r2SCAN meta-GGA predicts that an orthorhombic BaNi₂Si₂(0 0 1) slab (Cmcm) (terminated by half a plane of Ba over Si) has a half the trace of the surface stress tensor (tensile positive) of 0.3 N/m.